DFT results

At the HSE06 level, Pt substituting for Au in Au2Cu3 in P4/m (1 in 12) shows a substitution energy of -0.51 eV.

According to optB86b-vdW, In substituting for Hg (site 2 of 2) in CdHg3Zn4Te8 in Pmm2 (1 in 6) (remark: doubtful: it includes the strain energy of another functional's geometry) has a substitution energy of 0.14 eV.

At the HSE06 level, a Zn-on-Sn substitution in 1T-SnSe₂ (1-in-9 replacement) (remark: doubtful: it includes the strain energy of another functional's geometry) shows a substitution energy of 2.11 eV.

At the r2SCAN+D3(BJ)-ATM level, a Nb-on-Sc substitution (3-fold site) in Sc₃C₂Sb in P6₃/mmc, no. 194 (1-in-18 replacement) (remark: doubtful: the cells may differ in a second way, such as a distortion that only some of them made, so their differences needn't come from the stated change) shows a substitution energy of -1.23 eV.

At the PBEsol level, Ti substituting for V in V4AlSe8 in F-43m (1 in 8) shows a substitution energy of -0.93 eV.

At the PBEsol level, an Au-on-Pd substitution (site 2 of 3) in intermetallic Ba₂Pd₄InSn₃ in C222, no. 21 (1-in-12 replacement) shows a substitution energy of 0.27 eV.

According to optB86b-vdW, a Bi-on-Ta substitution in intermetallic Ta₃Sn in Pm-3n, no. 223 (1-in-24 replacement) (remark: doubtful: it includes the strain energy of another functional's geometry) has a substitution energy of 1.74 eV.

At the MACE-MPA-0+D3(BJ) (machine-learned potential) level, a Be-on-Bi substitution (3-fold site) in pilsenite (Bi₄Te₃) in R-3m, no. 166 (1-in-16 replacement) shows a substitution energy of 2.02 eV.

According to r2SCAN+rVV10, a Pb-on-Tl substitution in ScTlGeBr₆ in P312, no. 149 (1-in-6 replacement) has a substitution energy of 1.60 eV.

At the PBEsol level, a Ge-on-Ga substitution in intermetallic Y₅Cu₄Ga in P4/mmm, no. 123 (1-in-4 replacement) shows a substitution energy of -0.24 eV.

At the PBEsol level, Nb substituting for Sc (7-fold site) in Sc4Ir3 in R-3m (1 in 16) shows a substitution energy of 0.76 eV.

At the SevenNet-l3i5 (machine-learned potential) level, an As-on-Rh substitution in intermetallic CrRh₃ in Pm-3m, no. 221 (1-in-24 replacement) shows a substitution energy of -0.12 eV.